r²SCAN+rVV10 gives PbRb3Ge2Cl9 in P-3m1 an electron effective mass of 0.34 electron masses. r²SCAN gives Pt2IrRhLa6 in R3 a states at the Fermi level per eV per atom of its element (La 5d) of 0.77, a states at the Fermi level per eV per atom of its element (La 4f) of 0.084, a states at the Fermi level per eV per atom of its element (Rh 4d) of 0.16, a states at the Fermi level per eV per atom of its element (Ir 5d) of 0.15 and a states at the Fermi level per eV per atom of its element (Pt 5d) of 0.086. r²SCAN gives IrNi2Ta in Amm2 a plasma frequency of 2.15 eV, a rms Fermi velocity of 2.91 ×10⁵ m/s, a resistivity times mean free path of 37.1 ×10⁻¹⁶ Ω m², a lowest plasma frequency of 1.54 eV, a highest plasma frequency of 2.43 eV and a resistivity times mean free path along best axis of 31.0 ×10⁻¹⁶ Ω m². r²SCAN+rVV10 gives PrK2I5 in Pnma a hole mass (along c) of 3.1 m_e, a hole mass (along b) of 3.8 m_e and a hole mass (along a) of 5.3 m_e. r²SCAN gives Sn4Mg4Ca3 in Immm an interband ε2 (3 eV) of 20 and an interband ε2 (5 eV) of 5.1. r²SCAN gives Au4BiSb in F-43m a nearest neighbours (Au–Au) of 2.82 Å, a nearest neighbours (Au–Bi) of 3.31 Å and a nearest neighbours (Au–Sb) of 3.31 Å. r²SCAN predicts that TlCoHfS3 in P21/m has a distance to the next valence band of its spin of 0.00 eV. r²SCAN+rVV10 predicts that PbKCsSe2 in C2/m has an electrons per atom (filled shells, Cs 5p) of 6.0, a band centre from the valence band top (filled shells, Cs 5p) of -8.13 eV, an electrons per atom (filled shells, K 3p) of 6.0, a band centre from the valence band top (filled shells, K 3p) of -13.95 eV, an electrons per atom (filled shells, Pb 6s) of 1.8 and a band centre from the valence band top (filled shells, Pb 6s) of -7.48 eV.